{"compound": "reaction Al(CH3CH(CH2)CH3)2(dmap)* → Al(CH3CH(CH2)CH3)(dmap)* + CH3CH(CH2)CH3* on Al-terminated NiAl(100)", "system": "dmap: 1-dimethylamino-2-propoxide", "method": "RPBE//rev-vdW-DF2", "energy barrier for the surface reaction from the adsorbed initial state [eV]": 0.36, "transition-state energy relative to the gas-phase reactant [eV]": 0.02}
{"compound": "reaction Rh(CH2CHCHCH2)(Cp)* → Rh(cyclo[CCHCHCHCH])(CH2CHCHCH2)* + H* on Rh(111) precovered with 1.9 (Cp) per nm²", "system": "slab area 1.57 × 10⁻¹⁴ cm² per cell", "method": "r²SCAN+rVV10//rev-vdW-DF2", "remark": "the same calculation in rev-vdW-DF2 missed its lab check on clean surfaces' barriers; an adsorbate's ring lies on the surface, and has nearly left its metal; an adsorbed state may be short-lived; the slab's lower magnetic state isn't used", "energy barrier for the surface reaction from the adsorbed initial state [eV]": 0.44}
{"compound": "SiF2N(CH3)2(a) → SiFN(CH3)2(a) + F(a) on the Si-terminated (110) face of Mo5Si3", "method": "optB88-vdW//rev-vdW-DF2", "remark": "the same calculation in rev-vdW-DF2 missed its lab check", "energy barrier for the surface reaction from the adsorbed initial state [eV]": 0.87}
{"compound": "reaction Ru(C2H5)Cp(CO)2* → Ru(C2H5)(CO)2* + (Cp)* on Ru(10-15) precovered with 8.9 O per nm²", "system": "slab area 1.69 × 10⁻¹⁴ cm² per cell", "method": "optB88-vdW//rev-vdW-DF2", "remark": "the same calculation in rev-vdW-DF2 missed its lab check on clean surfaces' barriers; the layer rearranges into a higher form than its reference, and a lower one may exist; the layer has a lower arrangement that the search missed; the search may have missed a lower arrangement of the layer; DFT didn't follow the whole path", "energy barrier for the surface reaction from the adsorbed initial state [eV]": 1.82}
{"compound": "reaction SiH3N(CH3)2* → SiH2N(CH3)2* + H* on Si-terminated MnP-type RhSi(011) (axes b < a < c) precovered with 3.8 PF3 per nm²", "system": "slab area 1.58 × 10⁻¹⁴ cm² per cell", "method": "RPBE//rev-vdW-DF2", "remark": "the layer rearranges into a higher form than its reference, and a lower one may exist; an adsorbed state may be short-lived; it may split as it lands; the reactant is unbound in this method, so this means little", "energy barrier for the surface reaction from the adsorbed initial state [eV]": 0.04}
{"compound": "reaction Ni(CH2CHCH2)(Cp)* → Ni(CH2CHCH2)* + (Cp)* on Ni-terminated δ-Ni2Si(100) (axes b < a < c) precovered with 3.8 Cl per nm²", "system": "slab area 1.05 × 10⁻¹⁴ cm² per cell", "method": "optB88-vdW//rev-vdW-DF2", "remark": "the same calculation in rev-vdW-DF2 missed its lab check on clean surfaces' barriers; the layer rearranges into a higher form than its reference, and a lower one may exist; close to its periodic image, so may depend on the cell's size; DFT didn't follow the whole path", "energy barrier for the surface reaction from the adsorbed initial state [eV]": 0.41, "transition-state energy relative to the gas-phase reactant [eV]": -1.88, "TS energy shift, covered minus clean surface, gas-referenced [eV]": 0.94}
{"compound": "reaction SiH* → H* + Si* on Si-terminated Mo3Si(110) precovered with 5.9 O per nm²", "system": "slab area 1.35 × 10⁻¹⁴ cm² per cell", "method": "optB88-vdW//rev-vdW-DF2", "remark": "the same calculation in rev-vdW-DF2 missed its lab check on clean surfaces' barriers; the layer rearranges into a higher form than its reference, and a lower one may exist", "energy barrier for the surface reaction from the adsorbed initial state [eV]": 0.50, "reverse barrier height, E_b,rev, from products at infinite separation on the surface [eV]": 0.34, "TS energy shift, covered minus clean surface, gas-referenced [eV]": 0.32}
{"compound": "the reaction NO* → N* + O* on Si-terminated HfSi(210) (axes b < c < a)", "method": "r²SCAN+rVV10//rev-vdW-DF2", "remark": "the same calculation in rev-vdW-DF2 missed its lab check", "energy barrier for the surface reaction from the adsorbed initial state [eV]": 0.63}
{"compound": "elementary step HCpEt* → CpEt* + H* on the (100) surface of iridium", "system": "EtCpH: 1-ethylcyclopentadiene", "method": "rev-vdW-DF2", "remark": "this method missed its lab check", "energy barrier for the surface reaction from the adsorbed initial state [eV]": 0.33, "transition-state energy relative to the gas-phase reactant [eV]": -2.81}
{"compound": "the reaction TiCpCl3* → Ti(cyclo[CCHCHCHCH])Cl3* + H* on Si-terminated C54-TiSi2(111) precovered with 3.3 (Cp) per nm²", "system": "1.82 nm² cell", "method": "RPBE//rev-vdW-DF2", "remark": "a lower path may have been missed; the reactant is unbound in this method, so this means little", "energy barrier for the surface reaction from the adsorbed initial state [eV]": 2.57}
{"compound": "dissociation of adsorbed CH3OH into adsorbed CH2OH and H on Mo/Si-terminated tetragonal MoSi2(110)", "method": "rev-vdW-DF2", "remark": "this method missed its lab check; the barrier may be too low, as DFT didn't follow the whole path", "energy barrier for the surface reaction from the adsorbed initial state [eV]": 1.29, "transition-state energy relative to the gas-phase reactant [eV]": 0.41}
{"compound": "the reaction Ni(CH2CHCH2)* → Ni* + CH2CHCH2* on Ni/Si-terminated NiSi(010) (axes b < a < c)", "method": "RPBE//rev-vdW-DF2", "remark": "only an estimate, as no saddle converged", "energy barrier for the surface reaction from the adsorbed initial state [eV]": 0.65}